{"compound": "Cd₃YCsTe₅", "space_group": "R3m", "method": "r²SCAN", "E_form [eV per atom]": -0.99}
{"compound": "Ti₉O", "space_group": "Cm", "method": "GGA-PBE", "E_form [eV per atom]": -0.54}